NaHgSe (space group C2/m) / HSE06 hybrid DFT / theoretical band gap 2.27 eV
vanadium nickel silicide (VNi₂Si₃) (space group R3m, no. 160), point defect Ge(Si) (site 2 of 3), 1 out of 12 / DFT (PBEsol) / density of states within about 0.4 eV of the Fermi level 0.517 states/eV per atom
PdNi₂Al₃ intermetallic (space group P4/mmm, no. 123), (110) facet, 10.3 Å slab / HSE06 hybrid DFT (remark: doubtful: it includes the strain energy of another functional's geometry) / surface energy 1.60 J/m²
MoTa₂Ge₂Si₄ (space group C2, no. 5), neutral point defect V(Si) (next to 3 Mo, 5 Si and 2 Ta), 27-atom supercell, elemental reference states / PET-OMat-S (machine-learned potential) / formation energy 1.41 eV
LaAsP (space group P21/c), (001) surface, 10.1 Å film / r²SCAN+SOC (remark: doubtful: it includes the strain energy of another functional's geometry) / surface energy 1.04 J/m²
cubic Laves phase Al₂Pu, neutral point defect V(Pu), periodic cell with 24 atoms / TM (remark: doubtful: the cell isn't fully relaxed) / net spin moment of the cell 5.626 μB / largest spin moment on one atom 5.097 μB
SnTeS₄ (space group C2/m, no. 12), two-dimensional crystal, 5L / HSE12 (remark: doubtful: the cell may not be fully relaxed) / theoretical band gap 1.44 eV
Co₃PtPd₂ intermetallic, (100)-oriented film, slab thickness of about 11 Å, indexed in the ordered cell, Pd atoms nearest the surface replaced with Cu / HISS / theoretical band gap 0.00 eV
MgSc4PdCu2 (space group R-3m) / r2SCAN meta-GGA / formation energy -0.36 eV per atom
ordered Mg₀.₅Cd₀.₅S (space group Pna2₁, no. 33) / r2SCAN meta-GGA / volume 24.0 Å³ per atom
cerium disulfide(100) slab (space group P4/nmm, no. 129), 16.0 Å slab / DFT (PBEsol) / electron affinity 6.19 eV
Ca₃Pt₄Zn₇ intermetallic (space group P-1, no. 2), point defect Ta(Ca) (18-fold site), 1 out of 6 / DFT (PBEsol) / substitution energy 2.21 eV
vanadium tungsten nitride (V₃W₃N₄) (space group P4mm, no. 99) / r2SCAN meta-GGA / lattice constant a 2.897 Å / lattice constant c 12.38 Å / density 12.15 g/cm³ / mean distance to the nearest neighbour 2.075 Å / shortest distance between two atoms 2.059 Å
lanthanum palladium antimonide (LaPdSb₂) (space group P4/nmm, no. 129), (100) facet, 4.5 Å slab / DFT (PBEsol) / surface energy 0.86 J/m²
Hf₄RuRh₃ intermetallic (space group I4/mmm, no. 139), point defect Ta(Hf), 1 out of 16 / DFT (PBEsol) / density of states within about 0.4 eV of the Fermi level 0.813 states/eV per atom
PdNiAu₆ intermetallic (space group I4/mmm, no. 139), (100) facet, 8.1 Å slab / DFT (PBEsol) / surface energy 1.41 J/m²